DFT results

crystal; space group; theory; remark; energy of mixing from ZrTaCoSi2 and ZrTaIrSi2 in the I-4m2 structure [meV/atom]
CoIrSi₄Ta₂Zr₂; No. 21; PBEsol+SOC; doubtful: the cell and its end members may not have kept one structure; -4.065